r2SCAN+rVV10 gives La6IrSe3S2 (C2/m) a states at the Fermi level per eV per atom of its element (La 5d) of 0.75, a states at the Fermi level per eV per atom of its element (La 4f) of 0.11, a states at the Fermi level per eV per atom of its element (Ir 5d) of 0.12, a states at the Fermi level per eV per atom of its element (Se 4p) of 0.072 and a states at the Fermi level per eV per atom of its element (S 3p) of 0.046.